First-principles data

hybrid DFT (HSE06) predicts that Pb substitutional at the Se site of freestanding single-layer 2H-MoSe2 (remark: a lower bound, as the guest's own compounds aren't counted; not checked against measurements) has a formation energy when neutral (Mo-rich, with Pb from fcc Pb) of 1.40 eV and a formation energy when neutral (Se-rich, with Pb from fcc Pb) of 2.55 eV.
rev-vdW-DF2 gives Si-for-Se substitution in a freestanding 1T-phase ZrSe2 monolayer (remark: depends on the cell's size; a carrier spreads over the cell; not checked against measurements) a formation energy when neutral (from diamond-structure Si and solid Se) of 3.56 eV.
r²SCAN+rVV10 gives Os-for-Pd substitution in suspended single-layer penta-PdSe2 (remark: a lower bound, as the guest's own compounds aren't counted; not checked against measurements) a formation energy when neutral (Se-rich, with Os from hcp Os) of 2.30 eV and a formation energy when neutral (Pd-rich, with Os from hcp Os) of 2.81 eV.
rev-vdW-DF2 gives Hf on Mo's site beside O on S's site in free-standing monolayer 2H-MoS2 (remark: not checked against measurements) a formation energy when neutral (from hcp Hf, O2 gas, bcc Mo and α-S) of -2.08 eV.